Calculated properties

## SrLiBrCl2 in P21/m
r2SCAN+rVV10 results
ΔE_hull: 81 meV atom⁻¹
atomisation energy per atom: 3.93 eV/atom
density ρ: 2.95 g/cc

## BaFe4Sb2O12 in I4/m
r2SCAN+U results
EFG V_zz (Ba): 13.1 ×10²¹ V/m²
η of the EFG at Ba: 0.00
magnitude of the Ba quadrupole coupling constant: 74.8 MHz
Ba NQR frequency ν_NQR (highest line): 37.4 MHz
EFG V_zz (Fe): 2.85 ×10²¹ V/m²
η of the EFG at Fe: 0.54